crystal  space group  case  method  remark  result
Fe4Co3PtNi2  P4mm  -  HSE06  doubtful: it includes the strain energy of another functional's geometry  ΔHf -0.29 eV per atom
Ge4 Ti3 Zr2(0 1 0) surface  P21/c  10.3 Å film  HISS  doubtful: it includes the strain energy of another functional's geometry  surface energy per unit area 2.29 J m-2
Li8TaO6  R-3  -  r2SCAN  -  length of lattice vector a 5.397 angstrom; lattice parameter c 15.31 angstrom
Ag2 Se1 Sr1 Te1(11-20) surface  P3m1  6.8 Å film  PBEsol  -  surface energy per unit area 0.44 J m-2
AuCrTe2  R-3m  -  PBEsol  -  density of electronic states g(E) within roughly 0.2 eV on either side of the Fermi level 0.218 states/eV per atom; average vF 3.241 10⁵ m/s; electron spin polarization in an energy window around EF 26.53 %; arithmetic mean of the Voigt and Reuss shear moduli 14.74 GPa; E_VRH 40.30 GPa; elastic tensor component C11 53.29 GPa
Hf2 Si1  I4/mcm  -  HSE06  -  density of electronic states g(E) within roughly 0.2 eV on either side of the Fermi level 0.265 states/eV per atom
B1 Rh2(0 1 0) surface  Pnma  7.5 Å film  HISS+SOC  -  calculated energy gap 0.00 eV
As2 Pt1 Rb2(1 0 0) surface  Cmcm  9.9 Å film  r2SCAN  -  mean nearest-neighbor separation 2.824 angstrom; extent of the slab's atomic coordinates along the surface normal 9.074 angstrom; shortest interatomic contact 2.443 angstrom
Fe5 Ir1  P4/mmm  -  SevenNet-l3i5 (machine-learned potential)  doubtful: it relaxed to a cell whose proportions differ from the given one's by over 8%  ΔHf -0.05 eV per atom
Ta2Co  I4/mcm  As substituting for Co, 1 in 8  PET-OMat-S (machine-learned potential)  -  energy of substitution -0.64 eV
Au2 In1 Y2  P4/mbm  neutral vacancy on the Au sublattice (VAu), 30-atom cell, from the pure elements  HSE06  doubtful: it includes the strain energy of another functional's geometry  energy of formation 1.75 eV
Mo1 S8 W2 Zr1  Pmm2  -  rev-vdW-DF2  -  589 nm reflectivity 35.35 %; n(589 nm) 3.809; optical constant k at λ = 589 nm 0.662; n(193 nm) 1.969; optical constant k at λ = 193 nm 2.274